Computed values

1. ZrPbCa<sub>2</sub>O<sub>6</sub> [R3, No. 146]: HSE06 calculated lowest direct bandgap 3.63 eV, calculated E<sub>g</sub>^SOC 3.60 eV
2. Ir<sub>2</sub>YO<sub>6</sub> [P-31m, No. 162]: HSE06 calculated lowest direct bandgap 0.92 eV, D<sub>calc</sub> 8.50 g/cm^3, formation energy with respect to competing phases 99 meV per atom
3. SrCa2O3 [Fddd]: HSE06 calculated lowest direct bandgap 5.08 eV, calculated E<sub>g</sub>^SOC 5.06 eV
4. NaSiBO<sub>4</sub> [P1, No. 1]: HSE06 calculated lowest direct bandgap 7.57 eV
5. Mo<sub>2</sub>SmTlO<sub>8</sub> [Pbcn, No. 60]: HSE06 (remark: 4f levels left out) calculated lowest direct bandgap 4.27 eV, calculated E<sub>g</sub>^SOC 4.06 eV
6. magnesium tetraboride [Pnma, No. 62]: HSE06 calculated lowest direct bandgap 1.11 eV
7. BeZnS<sub>2</sub> [Pna2<sub>1</sub>, No. 33]: HSE06 calculated lowest direct bandgap 4.73 eV
8. AgLa<sub>3</sub>Sb<sub>2</sub>Te<sub>2</sub> [Cc, No. 9]: HSE06 calculated lowest direct bandgap 0.58 eV, calculated E<sub>g</sub>^SOC 0.39 eV